Computed values

compound, space group, case, functional, remark, isotropic part of the ²⁹Si hyperfine tensor [MHz], axial component b of the ²⁹Si hyperfine tensor (A∥ = a + 2b) [MHz]
c-Si, -, "Ge_Si-N_Si pair, charge 0, spin 1/2, about C3v symmetry, nucleus: Si with 4 Si at 2.35 to 2.36 Å, 7.6 Å from the atom with the most spin, mean of 3 alike", HSE06, sensitive to the k-mesh; the isotropic part lacks core polarization, -6.71, -0.73
3C-CSi, -, "O_C-V_C pair, 3C polytype, charge +1, spin 1/2, about Cs symmetry, nucleus: Si with 4 C at 1.88 to 1.89 Å, 3.05 Å from the atom with the most spin, mean of 2 alike", HSE06, the isotropic part lacks core polarization, -16.5, -2.39
β-N4Si3, -, "point defect C_i, charge +3, spin 1/2, about Cs symmetry, nucleus: Si with 4 N at 1.70 to 1.86 Å, 2.83 Å from the atom with the most spin, mean of 2 alike", HSE06, the isotropic part lacks core polarization, -27.7, -2.40
Si2N2O, Cmc21, "vacancy of O next to a vacancy of Si, charge -1, spin 1/2, about C1 symmetry, nucleus: Si with 1 O at 1.64 Å and 3 N at 1.69 to 1.76 Å, 1.69 Å from the atom with the most spin", PBEsol on HSE06 geometries, the isotropic part lacks core polarization, 24.7, -2.01
low quartz (O2Si), -, "C_O-Ge_Si pair, charge 0, spin 1, about C1 symmetry, nucleus: Si with 3 O at 1.60 to 1.62 Å and 1 C at 1.79 Å, 1.79 Å from the atom with the most spin", r²SCAN on HSE06 geometries, the isotropic part lacks core polarization, 28.7, -1.70